rev-vdW-DF2 predicts that an ordered monolayer of the amine C12H27N (R-NH2 → RNH2*, R = dodecyl) on bare Au(111) (4.58 molecules per nm², 1 per cell) (remark: not checked against measurements; without the herringbone reconstruction) has a per-molecule reaction energy ΔE$_r$ (from the uncoated surface and gaseous reactant, ΔE$_r$ < 0 favorable) of -1.42 eV, an area-normalised energy of reaction between the uncoated substrate and the vapour (negative when exothermic) of -6.5 eV/nm² and a WF of the uncoated surface of 5.44 eV.

rev-vdW-DF2 predicts that an ordered monolayer of the alkyne C20H38 (Ge-H* + R-C≡CH → Ge-CH=CHR*, R = octadecyl) on Ge(111) surface whose outermost atoms are each bonded to one terminal H (packing density 4.81 molecules/nm², 2 per supercell) (remark: not checked against measurements) has a per-molecule reaction energy ΔE$_r$ (from the uncoated surface and gaseous reactant, ΔE$_r$ < 0 favorable) of -3.47 eV and an area-normalised energy of reaction between the uncoated substrate and the vapour (negative when exothermic) of -16.7 eV/nm².

rev-vdW-DF2 gives an ordered monolayer of the alcohol C10H5F17O (R-OH → RO* + H*, R = 1H,1H,2H,2H-perfluorodecyl, H* on a surface anion) on uncoated rutile-phase GeO$_2$(110) (packing density 2.24 molecules/nm², 2 per supercell) (remark: not checked against measurements; sensitive to the slab's thickness) a per-molecule reaction energy ΔE$_r$ (from the uncoated surface and gaseous reactant, ΔE$_r$ < 0 favorable) of -2.12 eV and an area-normalised energy of reaction between the uncoated substrate and the vapour (negative when exothermic) of -4.7 eV/nm².

r²SCAN+rVV10 on rev-vdW-DF2 geometries predicts that an ordered monolayer of the phosphonic acid C10H6F17O3P (R-PO(OH)2 → RPO3H* + ½ H2, R = 1H,1H,2H,2H-perfluorodecyl) on bare (111)-oriented nickel surface (packing density 3.21 molecules/nm², 1 per supercell) (remark: not checked against measurements) has a per-molecule reaction energy ΔE$_r$ (from the uncoated surface and gaseous reactant, ΔE$_r$ < 0 favorable) of -2.69 eV and a WF of the uncoated surface of 5.02 eV.

r²SCAN+rVV10 on rev-vdW-DF2 geometries gives an ordered monolayer of the amine C4H11N (R-NH2 → RNH2*, R = butyl) on bare (0001)-oriented titanium surface (packing density 5.39 molecules/nm², 2 per supercell) (remark: not checked against measurements; r2SCAN+rVV10's magnetism here may be an artefact; without spin, though the layer may be magnetic) a per-molecule reaction energy ΔE$_r$ (from the uncoated surface and gaseous reactant, ΔE$_r$ < 0 favorable) of -1.35 eV.

BEEF-vdW on rev-vdW-DF2 geometries gives an ordered monolayer of the sulfonic acid C10H5F17O3S (R-SO3H → RSO3* + H*, R = 1H,1H,2H,2H-perfluorodecyl, H* on a surface anion) on bare rutile SnO2(110) (1.86 molecules per nm², 2 per cell) (remark: not checked against measurements; sensitive to the slab's thickness) a per-molecule reaction energy ΔE$_r$ (from the uncoated surface and gaseous reactant, ΔE$_r$ < 0 favorable) of -3.33 eV.

optB88-vdW on rev-vdW-DF2 geometries predicts that an ordered monolayer of the carboxylic acid C7H5F9O2 (R-COOH → RCOO* + H*, R = 1H,1H,2H,2H-perfluorohexyl, H* on a surface anion) on bare ZnO(10$\bar{1}$0) in the wurtzite structure (packing density 2.98 molecules/nm², 1 per supercell) (remark: not checked against measurements) has a per-molecule reaction energy ΔE$_r$ (from the uncoated surface and gaseous reactant, ΔE$_r$ < 0 favorable) of -3.22 eV.

rev-vdW-DF2 gives an ordered monolayer of the thiol C7H8S (R-SH → RS* + ½ H2, R = benzyl) on bare (111)-oriented rhodium surface (packing density 3.22 molecules/nm², 1 per supercell) (remark: not checked against measurements) a per-molecule reaction energy ΔE$_r$ (from the uncoated surface and gaseous reactant, ΔE$_r$ < 0 favorable) of -2.43 eV, an area-normalised energy of reaction between the uncoated substrate and the vapour (negative when exothermic) of -7.8 eV/nm² and a WF of the uncoated surface of 5.46 eV.

optB88-vdW on rev-vdW-DF2 geometries gives an ordered monolayer of the carboxylic acid C12H25NO2 (R-COOH → RCOO* + H*, R = 11-aminoundecyl, H* on a surface anion) on bare (001)-oriented monoclinic WO$_3$ surface (packing density 3.69 molecules/nm², 2 per supercell) (remark: not checked against measurements; protons moved, so the layer isn't quite the equation's product) a per-molecule reaction energy ΔE$_r$ (from the uncoated surface and gaseous reactant, ΔE$_r$ < 0 favorable) of -2.74 eV.

BEEF-vdW on rev-vdW-DF2 geometries predicts that an ordered monolayer of the carboxylic acid C5H10O2 (R-COOH → RCOO* + ½ H2, R = butyl) on bare Pt(111) (3.75 molecules per nm², 1 per cell) (remark: not checked against measurements) has a per-molecule reaction energy ΔE$_r$ (from the uncoated surface and gaseous reactant, ΔE$_r$ < 0 favorable) of -0.08 eV and a WF of the uncoated surface of 5.92 eV.

BEEF-vdW on rev-vdW-DF2 geometries predicts that an ordered monolayer of the carboxylic acid C7H6O2 (R-COOH → RCOO* + H*, R = phenyl, H* on a surface anion) on bare MgO(100) surface (packing density 3.25 molecules/nm², 2 per supercell) (remark: not checked against measurements) has a per-molecule reaction energy ΔE$_r$ (from the uncoated surface and gaseous reactant, ΔE$_r$ < 0 favorable) of -1.41 eV.

BEEF-vdW on rev-vdW-DF2 geometries predicts that an ordered monolayer of the thiol C6HF5S (R-SH → RS* + H*, R = pentafluorophenyl, H* on a surface anion) on bare (001)-oriented monoclinic HfO$_2$ surface (packing density 1.9 molecules/nm², 1 per supercell) (remark: not checked against measurements; the surface may rebuild to a lower form; the reference surface relaxed to a lower form) has a per-molecule reaction energy ΔE$_r$ (from the uncoated surface and gaseous reactant, ΔE$_r$ < 0 favorable) of -1.66 eV.

BEEF-vdW on rev-vdW-DF2 geometries gives an ordered monolayer of the phosphonic acid C4H11O3P (R-PO(OH)2 → RPO3H* + ½ H2, R = butyl) on bare θ-TaN(0001), ending in Ta (4.48 molecules per nm², 1 per cell) (remark: not checked against measurements; the uncoated surface has a lower, rebuilt form) a per-molecule reaction energy ΔE$_r$ (from the uncoated surface and gaseous reactant, ΔE$_r$ < 0 favorable) of -2.84 eV.

rev-vdW-DF2 gives an ordered monolayer of the thiol C10H5F17S (R-SH → RS* + H*, R = 1H,1H,2H,2H-perfluorodecyl, H* on a surface anion) on bare GaN(10$\bar{1}$0) surface (packing density 2.03 molecules/nm², 1 per supercell) (remark: not checked against measurements) a per-molecule reaction energy ΔE$_r$ (from the uncoated surface and gaseous reactant, ΔE$_r$ < 0 favorable) of -3.41 eV and an area-normalised energy of reaction between the uncoated substrate and the vapour (negative when exothermic) of -6.9 eV/nm².

rev-vdW-DF2 gives an ordered monolayer of the thiol C10H5F17S (R-SH → RS* + ½ H2, R = 1H,1H,2H,2H-perfluorodecyl) on bare TiC(100) surface (packing density 3.06 molecules/nm², 2 per supercell) (remark: not checked against measurements) a per-molecule reaction energy ΔE$_r$ (from the uncoated surface and gaseous reactant, ΔE$_r$ < 0 favorable) of -1.47 eV, an area-normalised energy of reaction between the uncoated substrate and the vapour (negative when exothermic) of -4.5 eV/nm² and a WF of the uncoated surface of 4.69 eV.